Calculated properties

Crystal	Space group	Method	Result
SrRh4Zn8	I4/mmm	r²SCAN	11 component of the elastic stiffness tensor in Voigt notation 211 GPa; 12 component of the elastic stiffness tensor in Voigt notation 48.4 GPa; 13 component of the elastic stiffness tensor in Voigt notation 78.2 GPa; 33 component of the elastic stiffness tensor in Voigt notation 224 GPa; 44 component of the elastic stiffness tensor in Voigt notation 50.1 GPa; 66 component of the elastic stiffness tensor in Voigt notation 22.5 GPa
tetragonal AuNi₃Ca₂Ge₄	#115	r²SCAN	11 component of the elastic stiffness tensor in Voigt notation 166 GPa; 12 component of the elastic stiffness tensor in Voigt notation 49.7 GPa; 13 component of the elastic stiffness tensor in Voigt notation 86.3 GPa; 33 component of the elastic stiffness tensor in Voigt notation 169 GPa; 44 component of the elastic stiffness tensor in Voigt notation 44.6 GPa; 66 component of the elastic stiffness tensor in Voigt notation 24.6 GPa
C22H17N	C2	r2SCAN+rVV10	11 component of the elastic stiffness tensor in Voigt notation 16.4 GPa; 12 component of the elastic stiffness tensor in Voigt notation 8.6 GPa; 13 component of the elastic stiffness tensor in Voigt notation 11.2 GPa; 22 component of the elastic stiffness tensor in Voigt notation 17.8 GPa; 23 component of the elastic stiffness tensor in Voigt notation 9.8 GPa; 33 component of the elastic stiffness tensor in Voigt notation 15.9 GPa
hexagonal AlAuNiZr	#186	r²SCAN	11 component of the elastic stiffness tensor in Voigt notation 251 GPa; 12 component of the elastic stiffness tensor in Voigt notation 120 GPa; 13 component of the elastic stiffness tensor in Voigt notation 100 GPa; 33 component of the elastic stiffness tensor in Voigt notation 266 GPa; 44 component of the elastic stiffness tensor in Voigt notation 67.2 GPa
monoclinic NbZr₅C₆	#12	r²SCAN	46 component of the elastic stiffness tensor in Voigt notation 9.7 GPa
monoclinic Ga₂Te₂Se	#9	r2SCAN+rVV10	11 component of the elastic stiffness tensor in Voigt notation 53.8 GPa; 12 component of the elastic stiffness tensor in Voigt notation 14.1 GPa; 13 component of the elastic stiffness tensor in Voigt notation 17.1 GPa; 22 component of the elastic stiffness tensor in Voigt notation 37.7 GPa; 23 component of the elastic stiffness tensor in Voigt notation 23.6 GPa; 33 component of the elastic stiffness tensor in Voigt notation 89.8 GPa
orthorhombic Sn₂Al₃Y₃	#63	r²SCAN	44 component of the elastic stiffness tensor in Voigt notation 37.6 GPa; 55 component of the elastic stiffness tensor in Voigt notation 61.7 GPa; 66 component of the elastic stiffness tensor in Voigt notation 45.2 GPa
Mg2Rh3Zn	Cmmm	r²SCAN	11 component of the elastic stiffness tensor in Voigt notation 249 GPa; 12 component of the elastic stiffness tensor in Voigt notation 75.6 GPa; 13 component of the elastic stiffness tensor in Voigt notation 111 GPa; 22 component of the elastic stiffness tensor in Voigt notation 251 GPa; 23 component of the elastic stiffness tensor in Voigt notation 115 GPa; 33 component of the elastic stiffness tensor in Voigt notation 212 GPa